Calculated properties

Crystal, Symmetry, Case, Method, Remark, Result, measured
trigonal Hf2Zr4CB5, P3m1, uniaxial [0001] strain of -2%, PET-OMat-S (machine-learned potential), -, V/N 14.2 Å^3/atom, -
simple cubic Sb, -, pressurized to 8 GPa, r2SCAN, -, ⟨v_F⟩ 17.21 10⁵ m/s, -
ErNiSn4, Cmmm, -, PBE, -, lattice constant a 4.401 angstrom; b 28.48 angstrom; cell parameter along the c axis 4.480 angstrom, -
rhombohedral TiVCN, R3m, -, PW91, -, N(E) within ~0.2 eV of E_F 0.440 states/eV per atom; ⟨v_F⟩ 4.097 10⁵ m/s, -
ZrZn3, Pm-3m, on the lattice of TiZn3, SevenNet-0 (machine-learned potential), -, v_L (polycrystal) 4.944 km s⁻¹; polycrystalline transverse sound velocity 2.305 km s⁻¹; Θ_D (elastic) 312.3 K, -
orthorhombic barium yttrium tantalum fluoride Ba2YTaF12, C222, uniaxial [010] strain of -2%, PET-OMat-S (machine-learned potential), -, "strain energy 0.816 meV atom⁻¹; σ (uniaxial, tension positive) -0.855 GPa", -
monoclinic intermetallic NbW6MoPt4, Pm, -, SevenNet-l3i5 (machine-learned potential), -, G_H 41.08 GPa; Young's modulus (Voigt–Reuss–Hill average) 117.6 GPa, -
tetragonal GdTl9Se2Te4, I4/m, -, PBE+U, -, "theoretical band gap on the k-point mesh, which may exceed the true gap (0 if below 0.1 eV) 0.48 eV", -
monoclinic tin platinum sulfide SnPtS4, P2/m, "under biaxial strain of -2.25% in the (001) plane, other dimensions fixed", MACE-MPA-0+D3(BJ) (machine-learned potential), -, lowest zone-center optical phonon frequency (negative if imaginary) 96.95 cm^-1, -
BaPd2Ge2, I4/mmm, at 8 GPa, WC, -, N(E) within ~0.2 eV of E_F 0.742 states/eV per atom, -
rhombohedral ordered Ge0.2Sn0.8, R-3m, -, GFN1-xTB (tight binding), -, elastic constant C44 17.00 GPa, -
CdZnTe2, P-4m2, -, LDA, -, lowest zone-center optical phonon frequency (negative if imaginary) 43.52 cm^-1, -
NiMo2, Fm-3m, -, PET-OMat-S (machine-learned potential), without LO-TO splitting, highest phonon wavenumber at q = 0 (without LO–TO splitting) 193 cm^-1, -
orthorhombic SrSnO3, Pnma, uniaxial [010] strain of +1%, PBE, -, effective mass of electrons 0.40 m_0, -
tetragonal strontium zinc germanide SrZn2Ge2, I4/mmm, uniaxial [100] strain of -2%, SevenNet-l3i5 (machine-learned potential), -, V/N 20.9 Å^3/atom, -
hcp Cu, -, -, r2SCAN, -, lowest zone-center optical phonon frequency (negative if imaginary) 106.1 cm^-1, -
tetragonal magnesium zirconium titanium oxide Mg2ZrTiO6, P4/mmm, -, PBEsol, -, theoretical E_g 0.52 eV, -
1T-CrSe2, -, -, rev-vdW-DF2, -, V/N 19.8 Å^3/atom, -
orthorhombic intermetallic FeCoPd, Pmm2, -, PBEsol, -, density ρ 9.923 g/cm^3; ⟨d_NN⟩ 2.477 angstrom; lattice constant a 2.631 angstrom; b 3.545 angstrom; cell parameter along the c axis 7.938 angstrom; average of the 12 shortest interatomic distances from the Pd site 2.629 angstrom, -
orthorhombic intermetallic BaNiZn, Pnma, -, PBE, -, max. atomic spin moment m_s 0.000 Bohr magnetons, -
2H-Si0.5Ge0.5, -, -, PBE, -, elastic constant C33 180.5 GPa; elastic constant C44 44.77 GPa; Poisson's ratio ν_H in the Hill approximation 0.198; empirically predicted hardness H_V 8.453 GPa; v_L (polycrystal) 6.240 km s⁻¹; polycrystalline transverse sound velocity 3.828 km s⁻¹, -
cubic barium selenide BaSe, Fm-3m, using the BaTe cell parameters, rSCAN, -, bulk modulus B 15 GPa, "unstrained BaSe (rock-salt, Fm-3m): bulk modulus 36 GPa"
Sn2ScTaO6, Fm-3m, at 10 GPa, PBE, -, V/N 12.9 Å^3/atom, -
rhombohedral chromium iron oxide Cr3FeO6, R3, -2% (0001) biaxial strain, PBE, -, lattice constant a 4.865 angstrom; cell parameter along the c axis 14.15 angstrom; density ρ 5.285 g/cm^3; ⟨d_NN⟩ 1.938 angstrom; minimum first-shell distance around Fe 1.951 angstrom; maximum distance from Fe to its first-shell neighbors 2.143 angstrom, -